Simulation summary

Calculations on Sr2MgP2 (space group Ibam, orthorhombic) with r2SCAN+rVV10 yield a single-crystal elastic constant C11 of 61.4 GPa, a single-crystal elastic constant C12 of 48.6 GPa, a single-crystal elastic constant C13 of 33.2 GPa, a single-crystal elastic constant C22 of 96.8 GPa, a single-crystal elastic constant C23 of 23.1 GPa and a single-crystal elastic constant C33 of 94.1 GPa.